- Sn3Ag2Sr in P6/mmm, hexagonal: r2SCAN mean density of states in a window of roughly ±0.2 eV centred on E_F 0.394 states/eV per atom, Hill shear modulus 8.55 GPa, isotropic Young's modulus in the Voigt–Reuss–Hill (VRH) scheme 24.37 GPa, elastic constant C11 59.24 GPa, elastic constant C12 49.89 GPa, elastic constant C13 40.53 GPa
- delafossite AgInO2 in R-3m, +1.6% biaxial strain in the (11-20) plane: optB88-vdW E_strain 5.517 meV atom⁻¹, half-trace of the in-plane stress tensor (compression negative) 3.730 GPa
- Ni3BaO4 in Cmmm, orthorhombic, fixed BaCu3O4 cell: PBEsol mean density of states in a window of roughly ±0.2 eV centred on E_F 0.565 states/eV per atom, degree of spin polarisation around E_F -72.20 %, maximum site-projected spin moment 0.991 μB
- TiLi2O3 in Imm2, orthorhombic: TM (remark: doubtful) electron effective mass m* 0.97 m₀